GGA-PBE run on trigonal niobium disilicide in P3212, neutral N_i, 27-atom cell finished: DOS within ~0.4 eV of E_F = 0.303 states/eV per atom